Computed values

Formula; Symmetry; System; Functional; Result
Ti2V2Ni intermetallic; I4/mmm, No. 139; (110) surface plane, without spin polarization; r2SCAN; work function Φ 4.3 eV
barium germanate; P6_3/mmc, No. 194; -; r2SCAN; calculated energy gap 4.5 eV
zirconium vanadium oxide (ZrV3O9); C2/c, No. 15; -; r2SCAN+U, with HSE06's ε∞; highest phonon frequency at Γ with the non-analytical term correction 1018 cm^-1
Sn2TeS; Pm, No. 6; -; r2SCAN+rVV10; total magnetic moment per atom 0.0 μB per atom
hafnium tantalum nitride (HfTaN); P-3m1, No. 164; -; r2SCAN; calculated energy gap 0.0 eV
zirconium tin oxide (ZrSnO4); P2/c, No. 13; -; r2SCAN with independent particles and HSE06's gap, at long wavelengths; "static birefringence Δn (IPA) 0.060; zero-frequency IPA refractive index n(0) 2.01"
Sr2CdP2; Cmc21; -; r2SCAN+rVV10, Reuss's bound at 300 K; BR (300 K, r2SCAN) 46.6 GPa
bismuth nickel manganese oxide; C2/c, No. 15; -; r2SCAN+U; "thermal-conductivity-weighted median phonon mean free path Λ50 at 300 K (Boltzmann transport, r2SCAN with Hubbard U) 22.7 nm; four-phonon scattering fraction for heat-carrying modes at 300 K from the Boltzmann transport equation with r2SCAN+U 14.0 %; r2SCAN+U lattice thermal conductivity at 300 K for a grain size of 50 nm, normalized to the bulk value 69.1 %"
bromine pentafluoride; Cmc2_1, No. 36; -; the Bethe-Salpeter equation (on r2SCAN's bands); "BSE binding energy of the lowest singlet exciton 3.628 eV; E(S1) − E(T1) 745.1 meV; oscillator strength of the first bright exciton along its strongest polarization direction 0.72 per nm³; first bright exciton's total oscillator strength 0.24 per nm³; energy of the first non-dark singlet exciton relative to the lowest singlet 0.000 meV; energy offset ΔE of the lowest optically bright exciton from the lowest singlet state 0.000 meV"
Mg16InAl12; I-43m; -; r2SCAN; electrical resistivity due to phonon scattering at 300 K in the direction of highest conductivity (r²SCAN plus any spin-orbit coupling correction) 16.06 μΩ·cm
tantalum niobium oxide (TaNbO4); I4_1md, No. 109; (110) surface plane; r2SCAN; ionisation energy 4.5 eV
ZrFe6Ga6 intermetallic; Immm, No. 71; -; phonons alone in PBEsol, with the spins held in order, at 300 K; "mean free path of conduction electrons at 300 K limited by lattice vibrations alone 4.6 nm; ρph(300 K) 41.17 μΩ·cm"
chalcopyrite-type CuPN2; -; -; r2SCAN; "κL along a at 300 K (BTE, r2SCAN) 13.16 W/m·K; κph(300 K) parallel to b from the Peierls–Boltzmann equation at the r²SCAN level 13.16 W/m·K; κL along c at 300 K (r2SCAN-BTE) 16.97 W/m·K; Λ at κ_cum/κL = 0.5 (r2SCAN phonon BTE, 300 K) 287.5 nm; r2SCAN-BTE orientationally averaged lattice thermal conductivity at 300 K in the isotopically pure limit 14.48 W/m·K; four-phonon scattering fraction for heat-carrying modes at 300 K from the Boltzmann transport equation with r2SCAN 19.9 %"
Hf2Sb3Te; Cm, No. 8; -; r2SCAN+rVV10; "elastic shear modulus 52 GPa; tensile modulus 129 GPa"
Cu2Ta4O11; C2/c; -; r2SCAN; total magnetic moment per atom 0.0 μB per atom
scandium titanium oxide (Sc3TiO6); R-3, No. 148; -; r2SCAN; calculated energy gap 0.5 eV